Simulation summary

Cs2PdSb2 (Cmcm), temp. 300 K by r2SCAN+rVV10 -> frequency at 50% cumulative lattice thermal conductivity 23 cm-1, frequency at 90% cumulative lattice thermal conductivity 168 cm-1